DFT results

Formula & Space group & Case & Method & Remark & Result \\
\hline
Hf$_4$NiAl & I422 & germanium atom occupying an aluminum lattice site, 1 in 4 & r²SCAN & - & substitution energy -1.26 eV \\
LiC$_2$HO$_2$(110) & P$\bar{1}$ & 8.9 Å film & r²SCAN & - & surface energy 0.23 J/m2 \\
Cu$_3$Sn & - & (0001) slab, about 8 Å thick, with In for the outermost Sn & PBEsol & - & density of states within about 0.2 eV of the Fermi level 0.445 states/eV per atom \\
V$_2$MoCr & Fm$\bar{3}$m & neutral vanadium-on-chromium antisite, 32-atom cell, from the pure elements & HSE06 & doubtful: it includes the strain energy of another functional's geometry & formation energy -1.08 eV \\
Na$_2$SrCoO$_4$(100) & I$\bar{4}$ & 8.5 Å film & r²SCAN & - & mean distance to the nearest neighbour 1.972 Å; distance between the film's outermost nuclei 7.667 Å; shortest distance between two atoms 1.709 Å \\
Sc$_2$InS(11$\bar{2}$0) & R3m & 5.3 Å film & r²SCAN+SOC & - & surface energy 1.09 J/m2 \\
Cu$_6$ZnO$_8$ & Fm$\bar{3}$m & - & r²SCAN & - & density of states within about 0.4 eV of the Fermi level 0.458 states/eV per atom \\
Sc$_5$MoN$_6$ & C2/m & fluorine atom occupying a nitrogen lattice site (site 2 of 2), 1 in 18 & r²SCAN+D3(BJ)-ATM & doubtful: it includes the strain energy of another functional's geometry & substitution energy -1.71 eV \\
PdAu$_7$ & Fm$\bar{3}$m & silver atom occupying a gold lattice site (next to 12 Au), 14.3% Ag & OFR2 & - & density of states within about 0.4 eV of the Fermi level 0.308 states/eV per atom \\
Hf$_3$P & I$\bar{4}$ & - & PBEsol & - & density of states within about 0.4 eV of the Fermi level 0.699 states/eV per atom; shear modulus (Hill average) 80.57 GPa; Young's modulus (Hill average) 204.2 GPa; elastic constant C11 250.2 GPa; elastic constant C12 108.4 GPa; elastic constant C13 81.93 GPa \\
Hf4FeP & P4/mcc & - & PBEsol & - & density of states within about 0.4 eV of the Fermi level 0.963 states/eV per atom \\
ScFe2Al4 & I4/mmm & neutral Sc-on-Al antisite, 28-atom cell & PBEsol & - & density of states within about 0.4 eV of the Fermi level 0.621 states/eV per atom; spin polarisation near the Fermi level -4.82 %; net spin moment of the cell 11.22 μB; largest spin moment on one atom 1.575 μB \\
Sc$_2$V$_3$O$_8$(100) & C2/m & 5.0 Å film & HSE06 & - & largest spin moment on one atom 1.492 μB \\
CaPtAl(010) & Pbcm & 7.5 Å film & rev-vdW-DF2 & doubtful: it includes the strain energy of another functional's geometry & surface energy 1.43 J/m2 \\
MgLaRhSi$_2$(100) & I$\bar{4}$m2 & 10.3 Å film & LDA & - & calculated band gap 0.00 eV \\
Pb5S3Te2 & R-3m & - & HISS & - & calculated band gap 0.95 eV \\
CoNi4Cu3 & P2/m & neutral Cu vacancy (next to 2 Co, 3 Cu and 7 Ni), 32-atom cell, from the pure elements & SevenNet-l3i5 (machine-learned potential) & - & formation energy 1.29 eV \\
MgY$_2$Ni & P4/mmm & - & r²SCAN & - & density of states within about 0.4 eV of the Fermi level 0.701 states/eV per atom \\
HfZr$_3$Fe$_4$Cu$_2$ & P1 & - & r²SCAN+rVV10 & - & formation energy 0.13 eV/atom \\
BaZnSe$_2$ & P4$_2$/m & antimony atom occupying a zinc lattice site, 1 in 8 & r²SCAN+rVV10 & - & net spin moment of the cell 1 μB; largest spin moment on one atom 0.205 μB \\
Ag & Fm-3m & Re substituting for Ag, 1 in 27 & r²SCAN & doubtful & density of states within about 0.4 eV of the Fermi level 0.320 states/eV per atom; net spin moment of the cell 2.469 μB; largest spin moment on one atom 2.175 μB \\
alpha-lithium nitride & - & carbon atom occupying a nitrogen lattice site, 1 in 8 & WC & - & net spin moment of the cell 0.967 μB; largest spin moment on one atom 0.204 μB \\
Nb$_6$Mo$_5$Ge & Immm & - & r²SCAN+SOC & - & density of states within about 0.4 eV of the Fermi level 0.586 states/eV per atom \\
Pd3In & Pm-3m & - & r²SCAN & - & calculated band gap 0.00 eV \\
Hg$_2$ZnS$_3$ & Cmc2$_1$ & - & HSE06 & - & volume 23.7 Å³/atom \\
SrCaAu$_2$Ga$_2$(11$\bar{2}$0) & P$\bar{3}$m1 & 6.8 Å film & HSE06 & - & work function 3.34 eV \\
SnSTe & I4$_1$md & neutral tellurium-on-tin antisite, 24-atom cell & LDA & - & density of states within about 0.4 eV of the Fermi level 0.354 states/eV per atom \\
HfTa3C2 & P-3m1 & - & PBEsol & - & density of states within about 0.4 eV of the Fermi level 0.526 states/eV per atom \\
CrTiHfN$_3$(11$\bar{2}$0) & P3m1 & 6.1 Å film & HSE03 & not the ground state & largest spin moment on one atom 2.631 μB \\
Ir2ZnAl & P4/mmm & - & OFR2 & - & volume 13.4 Å³/atom \\
Ca$_4$FeO$_5$(100) & I4/m & 14.7 Å film & PBEsol & - & density of states within about 0.2 eV of the Fermi level 0.349 states/eV per atom; spin polarisation near the Fermi level -99.99 %; largest spin moment on one atom 3.412 μB \\
InB$_3$N$_4$(11$\bar{2}$0) & P3m1 & 6.9 Å film & PBEsol & - & electron affinity 4.70 eV \\